Relaxed structures from a DFT study of these cases:
- the reaction Hf(tfac)3* + Cl* + Htfac(g) → Hf(tfac)4* + HCl(g) (tfac = trifluoroacetylacetonate) at a top Hf atom (originally bonded to 4 O and 3 Cl) on chlorinated monoclinic HfO2(-111), with 9.2 Cl per nm²
- the reaction Hf(tfac)4* → Hf vacancy + Hf(tfac)4(g) (tfac = trifluoroacetylacetonate) at a top Hf atom (originally bonded to 4 O and 3 Cl) on chlorinated monoclinic HfO2(-111), with 9.2 Cl per nm²
- the reaction Hf* + 4 Cl* → Hf vacancy + HfCl4(g) at a top Hf atom (originally bonded to 4 O and 3 Cl) on chlorinated monoclinic HfO2(-111), with 9.2 Cl per nm²
- the reaction Hf* + 4 Cl* + 4 Htfac(g) → Hf vacancy + Hf(tfac)4(g) + 4 HCl(g) (tfac = trifluoroacetylacetonate) at a top Hf atom (originally bonded to 4 O and 3 Cl) on chlorinated monoclinic HfO2(-111), with 9.2 Cl per nm²
- a top Hf atom (originally bonded to 4 O and 3 Cl) carrying 3 tfac (the surface has 3 Cl fewer; tfac = trifluoroacetylacetonate) on chlorinated monoclinic HfO2(-111), with 9.2 Cl per nm²
- a top Hf atom (originally bonded to 4 O and 3 Cl) carrying 4 tfac (the surface has 4 Cl fewer; tfac = trifluoroacetylacetonate) on chlorinated monoclinic HfO2(-111), with 9.2 Cl per nm²

They can include metastable forms and reference structures, such as a clean host or a free molecule. Learned potentials proposed many of the starting structures, and made any amorphous part.

A slab (C20Cl20F12H16Hf36O68), relaxed in r2SCAN+rVV10 with the first 42 atoms held:
172
Lattice="11.8704 0 0 -4.9449 11.0328 0 0 0 30" pbc="T T F"
Cl 4.511 2.11 6
Cl -1.092 5.788 6.001
Cl 5.171 9.465 6
Cl -0.351 2.509 6.469
Cl 5.913 6.187 6.468
Cl 0.31 9.863 6.469
Cl 7.944 3.608 6.684
Cl 2.34 7.286 6.684
Cl -3.265 10.963 6.684
Cl 7.888 0.628 6.99
Cl 2.283 4.305 6.99
Cl -3.322 7.982 6.99
O 10.39 0.469 8.192
Hf 9.594 2.335 8.177
O 4.785 4.146 8.191
Hf 3.989 6.012 8.177
O -0.821 7.824 8.192
Hf -1.616 9.69 8.177
Hf 3.752 2.41 8.281
Hf -1.853 6.087 8.281
Hf 4.413 9.765 8.281
O 4.139 0.48 8.472
O -1.466 4.158 8.473
O 4.799 7.835 8.473
Hf 6.124 0.074 8.667
Hf 0.519 3.752 8.666
Hf 6.784 7.429 8.666
O 1.78 2.051 8.759
O 8.045 5.729 8.76
O 2.44 9.406 8.759
Hf 0.452 0.42 8.874
Hf 6.717 4.098 8.874
Hf 1.112 7.775 8.874
O 5.896 2.092 9.122
O 0.29 5.77 9.121
O 6.556 9.447 9.121
O -0.585 2.196 9.509
O 5.681 5.873 9.509
O 0.076 9.551 9.509
O 8.383 2.891 9.671
O 2.777 6.569 9.671
O -2.828 10.246 9.671
O 3.77 2.921 10.364
O -1.875 6.586 10.414
O 4.445 10.288 10.379
O 6.619 0.2 10.736
O 0.998 3.854 10.727
O 7.288 7.55 10.75
O 0.232 0.276 10.995
O 6.49 3.981 10.967
O 0.879 7.646 10.993
Hf 5.465 2.007 11.232
Hf -0.175 5.7 11.248
Hf 6.11 9.37 11.265
O 4.843 7.759 11.382
O 4.204 0.4 11.475
O -1.414 4.095 11.513
Hf -0.285 2.293 11.632
Hf 5.976 5.971 11.575
Hf 8.504 3.517 11.733
Hf 2.915 7.193 11.714
Hf 0.386 9.652 11.655
Hf -2.677 10.81 11.696
O -1.553 9.029 11.838
Hf 8.388 0.101 11.935
O 9.661 1.706 11.862
Hf 2.786 3.76 11.919
O 4.066 5.358 11.873
Hf -2.827 7.418 12.02
O 1.775 1.815 12.296
O 2.447 9.207 12.26
O 7.934 5.528 12.391
O 7.224 1.987 12.475
O 1.579 5.569 12.457
O -3.958 9.264 12.565
O 4.497 2.815 12.817
O -1.076 6.566 12.897
O 5.156 10.169 12.865
O -0.169 2.751 13.647
O 0.483 10.072 13.664
O 3.034 7.241 13.755
O -2.278 10.954 13.816
O 8.866 3.604 13.862
O 7.994 0.067 14
O 2.534 3.735 14.032
Cl 5.813 6.834 13.953
O -3.186 7.342 14.188
Hf 1.522 1.683 14.412
O 0.274 0.097 14.527
Hf 1.924 5.698 14.531
Hf 2.253 9.035 14.463
Hf 7.648 2.006 14.642
O 6.442 3.867 14.562
Hf 7.792 5.4 14.69
Hf -3.408 9.378 14.69
Hf 4.544 3.17 14.758
Hf 5.13 10.632 14.81
Hf -1.058 6.895 14.889
O 0.102 5.059 14.976
O 0.925 7.468 15.015
O 5.722 1.467 15.067
O 9.719 1.526 15.131
Hf -1.328 3.5 15.144
O -1.454 8.895 15.088
Hf -0.625 10.901 15.175
O 3.311 1.721 15.426
O -2.245 5.33 15.534
O 3.863 9.277 15.511
Cl 3.677 5.111 16.285
Cl 6.592 9.051 16.292
Cl 0.463 2.539 16.645
Cl 1.1 9.987 16.732
Cl 8.209 2.932 16.92
Cl 6.984 5.975 16.874
Cl -2.542 10.574 16.925
F -0.726 6.974 17.247
H 4.641 7.531 17.619
H 3.066 8.283 17.871
H 5.17 3.16 18.277
C 4.016 8.057 18.347
H 4.76 1.41 18.374
F -1.973 5.553 18.358
C -1.412 6.738 18.473
F -2.344 7.671 18.536
H 4.539 8.977 18.611
C 4.781 2.359 18.909
H 2.62 0.763 19.279
F 10.809 1.527 19.33
F -4.548 10.961 19.414
C 3.441 2.742 19.452
O 2.77 6.456 19.527
C 3.804 7.177 19.528
C 2.427 1.78 19.578
O 0.297 5.702 19.648
C -0.367 6.777 19.586
H 5.482 2.267 19.746
O 3.292 3.96 19.775
C 1.147 2.149 19.949
C 0.032 1.093 19.97
H -0.928 8.74 20.161
O 0.751 3.295 20.297
C -0.261 7.913 20.353
H 5.637 7.802 20.467
C 4.763 7.177 20.568
Hf 1.879 5.059 20.96
F -0.321 0.837 21.245
C 0.691 8.023 21.4
H 1.492 9.966 21.633
C 4.613 6.405 21.695
O 1.486 7.105 21.716
O 3.655 5.627 21.99
C 0.786 9.312 22.156
H -0.17 9.83 22.206
O 2.437 3.451 22.332
O 0.233 4.982 22.336
F 6.7 7.277 22.494
F 2.813 0.708 22.696
H 9.554 4.276 22.769
C 5.698 6.43 22.775
F 6.235 5.206 22.922
C -0.244 4.128 23.145
C 1.767 2.774 23.159
H 1.18 9.13 23.154
C 0.474 3.006 23.589
C -1.638 4.374 23.621
C 2.537 1.565 23.702
H -1.727 5.401 23.976
F 5.18 6.79 23.958
F 3.703 1.943 24.237
H 0.02 2.33 24.296
H 9.927 3.68 24.4
F 1.857 0.883 24.633

A slab (C20Cl20F12H16Hf36O68), relaxed in r2SCAN+rVV10 with the first 42 atoms held:
172
Lattice="11.8704 0 0 -4.9449 11.0328 0 0 0 30" pbc="T T F"
Cl 4.511 2.11 6
Cl -1.092 5.788 6.001
Cl 5.171 9.465 6
Cl -0.351 2.509 6.469
Cl 5.913 6.187 6.468
Cl 0.31 9.863 6.469
Cl 7.944 3.608 6.684
Cl 2.34 7.286 6.684
Cl -3.265 10.963 6.684
Cl 7.888 0.628 6.99
Cl 2.283 4.305 6.99
Cl -3.322 7.982 6.99
O 10.39 0.469 8.192
Hf 9.594 2.335 8.177
O 4.785 4.146 8.191
Hf 3.989 6.012 8.177
O -0.821 7.824 8.192
Hf -1.616 9.69 8.177
Hf 3.752 2.41 8.281
Hf -1.853 6.087 8.281
Hf 4.413 9.765 8.281
O 4.139 0.48 8.472
O -1.466 4.158 8.473
O 4.799 7.835 8.473
Hf 6.124 0.074 8.667
Hf 0.519 3.752 8.666
Hf 6.784 7.429 8.666
O 1.78 2.051 8.759
O 8.045 5.729 8.76
O 2.44 9.406 8.759
Hf 0.452 0.42 8.874
Hf 6.717 4.098 8.874
Hf 1.112 7.775 8.874
O 5.896 2.092 9.122
O 0.29 5.77 9.121
O 6.556 9.447 9.121
O -0.585 2.196 9.509
O 5.681 5.873 9.509
O 0.076 9.551 9.509
O 8.383 2.891 9.671
O 2.777 6.569 9.671
O -2.828 10.246 9.671
O 3.766 2.931 10.356
O -1.867 6.585 10.409
O 4.442 10.299 10.387
O 6.617 0.185 10.731
O 0.992 3.858 10.733
O 7.286 7.547 10.749
O 0.232 0.279 10.99
O 6.489 3.985 10.969
O 0.892 7.651 10.995
Hf 5.469 2.009 11.233
Hf -0.19 5.709 11.288
Hf 6.097 9.378 11.272
O 4.838 7.77 11.377
O 4.212 0.402 11.488
O -1.424 4.091 11.524
Hf -0.282 2.3 11.619
Hf 5.986 5.984 11.565
Hf 0.399 9.639 11.636
Hf 8.497 3.496 11.746
Hf 2.923 7.195 11.719
Hf -2.671 10.82 11.67
O -1.553 9.042 11.839
Hf 8.391 0.112 11.946
O 9.669 1.704 11.869
Hf 2.791 3.772 11.91
O 4.077 5.375 11.883
Hf -2.776 7.398 12.026
O 1.776 1.822 12.273
O 2.463 9.219 12.279
O 7.217 1.963 12.444
O 7.936 5.519 12.391
O 1.595 5.57 12.466
O -3.964 9.266 12.529
O 4.476 2.843 12.798
O -1.069 6.571 12.913
O 5.17 10.199 12.9
O -0.18 2.75 13.644
O 0.465 9.988 13.654
O 3.07 7.246 13.764
O -2.312 10.945 13.799
O 8.829 3.536 13.893
O 8.031 0.094 14.036
O 2.52 3.706 14.045
Cl 5.864 6.937 13.95
O -3.144 7.367 14.185
Hf 1.536 1.699 14.382
O 0.255 0.126 14.532
Hf 1.91 5.715 14.527
Hf 2.296 9.031 14.465
O 6.401 3.87 14.56
Hf 7.778 5.399 14.626
Hf -3.498 9.363 14.581
Hf 7.6 2.01 14.709
O 5.638 1.398 14.769
Hf 4.523 3.114 14.757
O 0.917 7.51 14.925
Hf 5.105 10.715 14.864
O 0.115 5.086 15.022
Hf -1.078 6.961 15.111
Hf -0.605 10.863 15.098
Hf -1.276 3.525 15.15
O -1.651 9.055 15.333
O 9.65 1.61 15.369
O -2.266 5.288 15.402
O 3.28 1.62 15.495
O 3.931 9.281 15.525
Cl 3.699 5.12 16.249
Cl 6.773 9.198 16.441
Cl 0.567 2.5 16.606
Cl 1.106 10.022 16.683
Cl 7.095 5.886 16.853
Cl 7.271 2.333 17.088
F -2.275 10.674 17.381
F 9.932 3.952 17.534
Cl -0.804 6.984 17.484
H 4.99 7.314 17.735
H 4.311 8.826 18.331
C 4.501 7.779 18.587
C -2.336 10.92 18.745
H 3.534 7.313 18.779
C 10.048 3.701 18.898
F 1.403 0.378 18.983
F 3.516 0.841 18.979
F 10.035 2.379 19.035
F -0.627 4.152 19.258
C -2.071 9.621 19.508
O 9.015 5.684 19.639
O 6.619 7.589 19.629
O -3.095 8.87 19.603
C 8.927 4.416 19.662
H -0.016 10.098 19.728
C 5.375 7.715 19.797
C -0.794 9.378 19.932
H 1.644 8.428 20.113
H 7.985 2.584 20.192
C 7.977 3.658 20.294
H 1.171 6.748 20.515
C -0.45 8.122 20.497
H 5.171 3.153 20.564
C 0.995 7.803 20.725
O -1.294 7.257 20.824
Hf 8.325 7.236 20.916
C 6.911 4.295 20.983
C 4.779 7.848 21.072
H 3.708 7.945 21.142
O 6.879 5.528 21.201
C 5.75 3.465 21.438
H 1.23 7.979 21.779
H 6.091 2.555 21.933
H 5.112 4.041 22.104
C 5.542 7.935 22.213
O -2.791 8.841 22.223
O 6.804 7.873 22.307
O 8.992 6.107 22.59
F -0.756 10.61 23.088
C -2.221 8.781 23.341
F 3.522 8.258 23.466
C 4.858 8.141 23.566
C -2.269 6.36 23.673
F 2.182 0.014 23.779
H -1.359 4.463 23.915
C -1.77 10.155 23.854
C -1.929 7.655 24.097
F 5.318 9.246 24.169
F 5.111 7.1 24.376
C -1.922 5.178 24.519
H 9.025 4.678 24.822
H -1.427 7.779 25.043
F -1.333 10.129 25.121
H -1.35 5.448 25.402
